Calculated properties

* tetragonal intermetallic Nb8Rh23Zn [#123]: DFT (r2SCAN) K_0 266 GPa